With HSE06 on r²SCAN geometries (VASP), we obtain for Tl on Si's site at the quadruple Shockley stacking fault (4,4) on (0001) in SiC (P63mc) (4H polytype, Zhdanov numbers counted towards the Si face, charge -1) (remark: not checked against measurements; uncertain by about 0.01 eV from the potential step across the fault) a segregation energy (on the site nearest the fault plane, negative if bound, from the bulk's hexagonal site, from the side of the polar fault on which the guest's energy is lower) of 0.119 eV.

With r2SCAN, we obtain for O on an interstitial site at the deformation-type I2 stacking fault on (0001) in hexagonal Ti (No. 194) (remark: not checked against measurements; the reference site may not be converged) a segregation energy (on the lowest site in the fault, negative if bound) of -0.092 eV.

Calculations on scandium on a ruthenium site at a coherent twin boundary (CTB) on (111) in cubic Ru (No. 225) with PBEsol on r²SCAN geometries (remark: not checked against measurements; the reference site may not be converged) yield a segregation energy (on the site nearest the fault plane, negative if bound) of 0.193 eV and a segregation energy (on the lowest site near the fault, negative if bound) of -0.119 eV.

Calculations on Zr on Pt's site at the intrinsic stacking fault on (111) in Pt (Fm-3m) with PBEsol on r²SCAN geometries (remark: not checked against measurements) yield a segregation energy (on the site nearest the fault plane, negative if bound) of -0.157 eV.

With r2SCAN, we obtain for Cu substituting for Ni at the (110) antiphase boundary in cubic NiAl (No. 221) (with a shift of 1/2[1-11], after sliding sideways from the ideal structure) (remark: not checked against measurements) a segregation energy (on the site nearest the fault plane, negative if bound) of -0.132 eV.

Calculations on C in place of one Si atom 3.0 Å below the Co/Si-terminated CoSi(100) surface (C relaxes off the site) with rev-vdW-DF2 (remark: this method missed its lab check on pure metals) yield a segregation energy (from the like site 4.4 Å deep, negative if this site is favored) of -0.04 eV.

Calculations on Al-site Ca at the (111) ISF in cubic AlAs (No. 216) (charge -1) with PBEsol on r²SCAN geometries (remark: not checked against measurements) yield a segregation energy (on the site nearest the fault plane, negative if bound, from the side of the polar fault on which the guest's energy is lower) of -0.112 eV.

Calculations on Be_Ga at the inversion domain boundary with the IDB* structure on the (101̄0) plane in hexagonal GaN (No. 186) (charge -1) with HSE06 on r²SCAN geometries (remark: not checked against measurements) yield a segregation energy (on the site nearest the fault plane, negative if bound) of -0.153 eV.

With PBEsol on r²SCAN geometries, we obtain for Fe on Ti's site at the top of the slip by 1/2[1-10] on (110) in TiN (Fm-3m) (remark: not checked against measurements) a segregation energy (on the site nearest the fault plane, negative if bound) of -0.674 eV.

Calculations on Rh-site Cr at the (111) ISF in cubic Rh (No. 225) with r2SCAN (remark: not checked against measurements) yield a segregation energy (on the site nearest the fault plane, negative if bound) of -0.070 eV and a segregation energy (on the lowest site near the fault, negative if bound) of -0.085 eV.

Calculations on P on W's site at the top of the slip by 1/2[11-1] on (112) in W (Im-3m) with r2SCAN (remark: not checked against measurements) yield a segregation energy (on the site nearest the fault plane, negative if bound) of -1.854 eV.

With PBEsol on r²SCAN geometries, we obtain for H on an interstitial site at the growth-type I1 stacking fault on (0001) in hexagonal ZnO (No. 186) (charge +1) (remark: not checked against measurements) a segregation energy (on the lowest site in the fault, negative if bound, from the side of the polar fault on which the guest's energy is lower) of -0.011 eV.

With RPBE on rescaled rev-vdW-DF2 geometries, we obtain for a single C-for-Si substitution 3.1 Å beneath the terminating Ni layer of δ-Ni₂Si(100) (axes b < a < c) (remark: the same calculation in rev-vdW-DF2 missed its lab check on pure metals) a segregation energy (from the like site 3.5 Å deep, negative if this site is favored) of 0.15 eV.

With RPBE on r²SCAN geometries, we obtain for a vacant Ir site at the coherent twin boundary lying on the (111) plane in cubic Ir (No. 225) (remark: not checked against measurements) a segregation energy (on the site nearest the fault plane, negative if bound) of -0.224 eV.

With PBEsol on r²SCAN geometries, we obtain for Fe on Ru's site at the antiphase boundary on (110) in RuAl (Pm-3m) (with a shift of 1/2[1-11], after sliding sideways from the ideal structure) (remark: not checked against measurements; this method finds another magnetic state) a segregation energy (on the site nearest the fault plane, negative if bound) of 0.021 eV and a segregation energy (on the lowest site near the fault, negative if bound) of -0.020 eV.

With r2SCAN, we obtain for Te-site Cl at the (111) ISF in cubic ZnTe (No. 216) (charge +1) (remark: not checked against measurements) a segregation energy (on the site nearest the fault plane, negative if bound, from the side of the polar fault on which the guest's energy is lower) of -0.010 eV.

Calculations on Cr on Ta's site at the top of the slip by 1/2[1-11] on (110) in Ta (Im-3m) with r2SCAN (remark: not checked against measurements) yield a segregation energy (on the site nearest the fault plane, negative if bound) of 0.037 eV, a segregation energy (on the lowest site near the fault, negative if bound) of 0.016 eV and a change in the fault energy per 1% of sites (estimated for a dilute random solution) of 4.2 mJ/m².

Calculations on In-site Al at the (111) ISF in cubic InP (No. 216) (charge 0) with PBEsol on rescaled r²SCAN geometries (VASP) (remark: not checked against measurements) yield a segregation energy (on the site nearest the fault plane, negative if bound) of 0.009 eV and a segregation energy (on the lowest site near the fault, negative if bound) of -0.005 eV.

Calculations on Bi replacing Au at the peak of the γ-surface path for a 1/6[112̄] displacement on (111) in cubic Au (No. 225) with r2SCAN (remark: not checked against measurements) yield a segregation energy (on the site nearest the fault plane, negative if bound) of -0.153 eV and a change in the fault energy per 1% of sites (estimated for a dilute random solution) of -3.0 mJ/m².

With PBEsol on rescaled r²SCAN geometries (VASP), we obtain for interstitial H atom at a coherent twin interface on the (111) plane of cubic Ge (No. 227) (charge +1) (remark: not checked against measurements) a segregation energy (on the lowest site in the fault, negative if bound) of -0.102 eV.

With r²SCAN (VASP), we obtain for Ga-site Ca at the (111) ISF in cubic GaP (No. 216) (charge -1) (remark: not checked against measurements; uncertain by about 0.005 eV from the potential step across the fault) a segregation energy (on the site nearest the fault plane, negative if bound, from the side of the polar fault on which the guest's energy is lower) of -0.196 eV.

With PBEsol on rescaled r²SCAN geometries (VASP), we obtain for P on Sb's site at the antiphase boundary on (110) in GaSb (F-43m) (charge 0) (remark: not checked against measurements) a segregation energy (on the site nearest the fault plane, negative if bound) of 0.131 eV and a segregation energy (on the lowest site near the fault, negative if bound) of -0.010 eV.

With PBEsol on r²SCAN geometries, we obtain for Mg replacing Ti at a stacking fault with (001) fault plane in orthorhombic TiSi₂ (No. 70) (with a shift of 1/4[110], axes b < a < c) (remark: not checked against measurements) a segregation energy (on the site nearest the fault plane, negative if bound) of -0.169 eV.

With r2SCAN, we obtain for Bi_N at the inversion domain boundary with the IDB* structure on the (101̄0) plane in hexagonal InN (No. 186) (charge 0) (remark: not checked against measurements) a segregation energy (on the site nearest the fault plane, negative if bound) of 0.103 eV and a segregation energy (on the lowest site near the fault, negative if bound) of -0.030 eV.

With r²SCAN+rVV10 on rescaled rev-vdW-DF2 geometries, we obtain for Sc-terminated ScSi(010) with one Sc atom in the surface plane replaced by Cu (axes c < a < b) (remark: the same calculation in rev-vdW-DF2 missed its lab check on pure metals; reference state: run without spin, though it may be magnetic) a segregation energy (from the like site 4.8 Å deep, negative if this site is favored) of -0.86 eV.

With RPBE on r²SCAN geometries, we obtain for V replacing Mo at the coherent twin interface with (112) twin plane in cubic Mo (No. 229) (remark: not checked against measurements) a segregation energy (on the site nearest the fault plane, negative if bound) of 0.133 eV and a segregation energy (on the lowest site near the fault, negative if bound) of 0.080 eV.

With r²SCAN (VASP), we obtain for Y on Ga's site at the antiphase boundary on (110) in GaAs (F-43m) (after sliding sideways from the ideal structure, charge 0) (remark: not checked against measurements; the reference site may not be converged) a segregation energy (on the site nearest the fault plane, negative if bound) of 0.680 eV and a segregation energy (on the lowest site near the fault, negative if bound) of -0.180 eV.

With PBEsol on r²SCAN geometries, we obtain for interstitial Na atom at a coherent twin interface on the (111) plane of cubic C (No. 227) (charge +1) (remark: not checked against measurements) a segregation energy (on the lowest site in the fault, negative if bound) of -2.993 eV.

Calculations on substitutional Hf on the Al site at a superlattice intrinsic stacking fault on the (111) plane in cubic Al₃Sc (No. 221) (with a shift of 1/3[-1-12]) with PBEsol on r²SCAN geometries (remark: not checked against measurements) yield a segregation energy (on the site nearest the fault plane, negative if bound) of -0.139 eV and a segregation energy (on the lowest site near the fault, negative if bound) of -0.213 eV.

Calculations on the N vacancy at the I2 stacking fault on (0001) in AlN (P63mc) (charge +1) with r2SCAN (remark: not checked against measurements) yield a segregation energy (on the site nearest the fault plane, negative if bound, from the side of the polar fault on which the guest's energy is lower) of 0.206 eV and a segregation energy (on the lowest site near the fault, negative if bound, from the side of the polar fault on which the guest's energy is lower) of 0.044 eV.

Calculations on Te solute atom at an Re lattice site near the I2 SF on (0001) of hexagonal Re (No. 194) with PBEsol on r²SCAN geometries (remark: not checked against measurements; the reference site may not be converged) yield a segregation energy (on the site nearest the fault plane, negative if bound) of 0.060 eV and a segregation energy (on the lowest site near the fault, negative if bound) of -0.102 eV.

Calculations on Co on Al's site at the antiphase boundary on (110) in IrAl (Pm-3m) (with a shift of 1/2[1-11], after sliding sideways from the ideal structure) with RPBE on r²SCAN geometries (remark: not checked against measurements; the reference site may not be converged; a structure wasn't relaxed in its final electronic state) yield a segregation energy (on the site nearest the fault plane, negative if bound) of 0.382 eV and a segregation energy (on the lowest site near the fault, negative if bound) of 0.252 eV.